formula; symmetry; system; method; a_iso(¹⁴N) [MHz]; ¹⁴N anisotropic hyperfine constant b (A∥ = a + 2b) [MHz]; ¹⁴N nuclear quadrupole coupling constant [MHz]; Voronoi spin population of the atom [electrons]
beta-Si₃N₄; P6₃/m; antisite N on the Si sublattice, charge +2, spin 1/2, about Cs symmetry, nucleus: N with 3 Si at 1.72 to 1.76 Å, 2.77 Å from the atom with the most spin, mean of 2 alike; PBEsol on HSE06 geometries; 5.46; 4.75; -1.54; 0.088